Computed values

| Formula | Space group | Case | Functional | Remark | Surface energy [J m-2] | expt. |
|---|---|---|---|---|---|---|
| MgO | Fm-3m | (001) surface, 10.5 Å film | r²SCAN | - | 1.10 | surface energy = 1.2 J/m² ((001) face, extrapolated to 0 K) |
| chalcopyrite CuGaSe2 | I-42d | (110) surface, 7.9 Å film | PBE+U | doubtful: it includes the strain energy of another functional's geometry | 0.32 | - |